Computed values

compound; symmetry; system; functional; remark; result; experiment
InLuF6; No. 225; gap: HSE06, wavelength: 300, thickness: 500; r2SCAN with independent particles and HSE06's gap, where absorption reaches 1 per μm; by direct transitions alone, 0.21 eV above the indirect gap; absorption onset (α = 1 μm⁻¹) 8.16 eV; -
ScLaO3; No. 161; -; an independent-particle absorption spectrum (r2SCAN, shifted to HSE06's gap); -; "absorption onset (α = 1 μm⁻¹) 6.05 eV; independent-particle electronic dielectric constant 4.23; polarization anisotropy of the absorption onset 0.16 eV; absorption coefficient at 589 nm 0.00 per μm; refractive-index anisotropy at 589 nm 0.079; theoretical absorption onset relative to the band gap 0.18 eV"; -
Mg3SbAs; R-3; -; r2SCAN with independent particles and r2SCAN's gap, where absorption reaches 1 per μm; -; absorption onset (α = 1 μm⁻¹) 1.64 eV; -
1T-ZrS2; No. 164; -; r2SCAN with independent particles and r2SCAN's gap, where absorption reaches 1 per μm; by direct transitions alone, 0.63 eV above the indirect gap; absorption onset (α = 1 μm⁻¹) 2.00 eV; -
AgGeF5; I-4; -; an independent-particle absorption spectrum (r2SCAN+rVV10, shifted to HSE06's gap); by direct transitions alone, 0.54 eV above the indirect gap; absorption onset (α = 1 μm⁻¹) 4.75 eV; -
Be3AsP; No. 9; -; an independent-particle absorption spectrum (r2SCAN+rVV10, shifted to HSE06's gap); -; "absorption onset (α = 1 μm⁻¹) 2.48 eV; independent-particle electronic dielectric constant 9.67; polarization anisotropy of the absorption onset 0.23 eV; theoretical absorption onset relative to the band gap 1.29 eV"; -
tetragonal zircon VBiO4; -; -; an independent-particle absorption spectrum (r2SCAN, shifted to HSE06's gap); -; "absorption onset (α = 1 μm⁻¹) 3.75 eV; independent-particle electronic dielectric constant 5.23; Δn(ω→0) in the IPA 0.245; independent-particle refractive index in the long-wavelength limit 2.29; birefringence at 589 nm (if below the direct band gap) 0.289; n at 589 nm (for ħω < direct Eg) 2.38"; VBiO4 (phase not stated): refractive index 2.45 (at 670 nm, mean index)
MoMgBa2N4; No. 152; -; r2SCAN with independent particles and HSE06's gap, where absorption reaches 1 per μm; by direct transitions alone, 0.30 eV above the indirect gap; absorption onset (α = 1 μm⁻¹) 3.62 eV; -
tetragonal AuCsBr3 perovskite; -; -; r2SCAN+rVV10 with independent particles and HSE06's gap, where absorption reaches 1 per μm; by direct transitions alone, 0.05 eV above the indirect gap; absorption onset (α = 1 μm⁻¹) 0.79 eV; -
InSiP2N5; No. 19; -; r2SCAN with independent particles and HSE06's gap, where absorption reaches 1 per μm; by direct transitions alone, 0.26 eV above the indirect gap; absorption onset (α = 1 μm⁻¹) 3.09 eV; -
In2MgTe4; No. 121; -; r2SCAN+rVV10 with independent particles and r2SCAN+rVV10's gap, where absorption reaches 1 per μm; -; absorption onset (α = 1 μm⁻¹) 1.30 eV; -
ScNiP; F-43m; -; r2SCAN with independent particles and r2SCAN's gap, where absorption reaches 1 per μm; by direct transitions alone, 0.73 eV above the indirect gap; absorption onset (α = 1 μm⁻¹) 1.42 eV; -
SbSeI; P3m1; gap: own, wavelength: 589, thickness: 500; r2SCAN+D4 with independent particles and r2SCAN+D4's gap, where absorption reaches 1 per μm; by direct transitions alone, 0.07 eV above the indirect gap; absorption onset (α = 1 μm⁻¹) 1.46 eV; -
RbCuSe; P63/mmc; -; r2SCAN+rVV10 with independent particles and HSE06's gap, where absorption reaches 1 per μm; -; absorption onset (α = 1 μm⁻¹) 1.33 eV; -
CdI2-type ZrSe2; -; -; r2SCAN with independent particles and r2SCAN's gap, where absorption reaches 1 per μm; by direct transitions alone, 0.67 eV above the indirect gap; absorption onset (α = 1 μm⁻¹) 1.43 eV; -
CsLuCdSe3; Cmcm; -; r2SCAN with independent particles and HSE06's gap, where absorption reaches 1 per μm; -; absorption onset (α = 1 μm⁻¹) 3.16 eV; -
Ba2SrSn2O7; I4/mmm; -; r2SCAN with independent particles and HSE06's gap, where absorption reaches 1 per μm; by direct transitions alone, 0.48 eV above the indirect gap; absorption onset (α = 1 μm⁻¹) 4.29 eV; -
NbOBrCl; No. 5; gap: HSE06, wavelength: 589, thickness: 500; r2SCAN+rVV10 with independent particles and HSE06's gap, where absorption reaches 1 per μm; by direct transitions alone, 0.27 eV above the indirect gap; absorption onset (α = 1 μm⁻¹) 2.07 eV; -
BeCsAs; No. 74; gap: HSE06, wavelength: 589, thickness: 500; r2SCAN with independent particles and HSE06's gap, where absorption reaches 1 per μm; -; absorption onset (α = 1 μm⁻¹) 2.51 eV; -
InBO2; No. 176; -; r2SCAN with independent particles and HSE06's gap, where absorption reaches 1 per μm; by direct transitions alone, 0.15 eV above the indirect gap; absorption onset (α = 1 μm⁻¹) 2.47 eV; -
NbHgO3; No. 14; -; r2SCAN with independent particles and HSE06's gap, where absorption reaches 1 per μm; by direct transitions alone, 0.69 eV above the indirect gap; absorption onset (α = 1 μm⁻¹) 3.26 eV; -
WOBr4; I4; -; r2SCAN+rVV10 with independent particles and HSE06's gap, where absorption reaches 1 per μm; -; absorption onset (α = 1 μm⁻¹) 1.81 eV; -
BaAsS3; No. 14; -; r2SCAN with independent particles and HSE06's gap, where absorption reaches 1 per μm; by direct transitions alone, 0.09 eV above the indirect gap; absorption onset (α = 1 μm⁻¹) 3.36 eV; -
MoLi4O5; No. 9; gap: HSE06, wavelength: 1550, thickness: 500; r2SCAN+rVV10 with independent particles and HSE06's gap, where absorption reaches 1 per μm; -; absorption onset (α = 1 μm⁻¹) 3.96 eV; -
SbSI; No. 12; gap: own, wavelength: 589, thickness: 500; r2SCAN+D4 with independent particles and r2SCAN+D4's gap, where absorption reaches 1 per μm; by direct transitions alone, 0.10 eV above the indirect gap; absorption onset (α = 1 μm⁻¹) 1.82 eV; -
HfTi2O3N2; Cmcm; -; r2SCAN with independent particles and HSE06's gap, where absorption reaches 1 per μm; by direct transitions alone, 0.43 eV above the indirect gap; absorption onset (α = 1 μm⁻¹) 3.27 eV; -
cubic Rb2Se; -; -; r2SCAN+rVV10 with independent particles and HSE06's gap, where absorption reaches 1 per μm; by direct transitions alone, 0.35 eV above the indirect gap; absorption onset (α = 1 μm⁻¹) 3.07 eV; -
AlSb; -; -; r2SCAN+rVV10 with independent particles and HSE06's gap, where absorption reaches 1 per μm; by direct transitions alone, 0.61 eV above the indirect gap; absorption onset (α = 1 μm⁻¹) 2.37 eV; -
ordered Sn0.5Ge0.5S; No. 31; -; r2SCAN with independent particles and optB86b-vdW's gap, where absorption reaches 1 per μm; by direct transitions alone, 0.43 eV above the indirect gap; absorption onset (α = 1 μm⁻¹) 1.20 eV; -
TiK2H6; No. 225; -; r2SCAN with independent particles and r2SCAN's gap, where absorption reaches 1 per μm; by direct transitions alone, 0.12 eV above the indirect gap; absorption onset (α = 1 μm⁻¹) 2.35 eV; -
SnCs2Cl4; No. 139; -; r2SCAN+rVV10 with independent particles and HSE06's gap, where absorption reaches 1 per μm; -; absorption onset (α = 1 μm⁻¹) 1.97 eV; -
VCa2N3; No. 15; -; r2SCAN+rVV10 with independent particles and HSE06's gap, where absorption reaches 1 per μm; by direct transitions alone, 0.08 eV above the indirect gap; absorption onset (α = 1 μm⁻¹) 2.83 eV; -